First-principles data

cubic ordered Ga0.875Al0.125As [#216], Fe_Ga defect, ordered alloy, 24g Wyckoff site, 4-fold As coordination, average bond length 2.46 Å
functional: DD-RSH-CAM
nearest-neighbor Fe-As distance (charge state 0): 2.47 angstrom
iron displacement from the lattice site in the 0 charge state: 0.02 angstrom
nearest-neighbor Fe-As distance (charge state -1): 2.49 angstrom
iron displacement from the lattice site in the -1 charge state: 0.03 angstrom